DFT results

At the GGA-PBEsol level, CaMnTe2O8 (space group #12) shows a Debye temperature from elastic wave velocities of 382.9 K.